First-principles data

| Compound | Space group | Case | Functional | Ionisation energy [eV] |
|---|---|---|---|---|
| HgZn2S2Se | R3m | (11-20) surface, 5.9 Å film | HISS | 6.68 |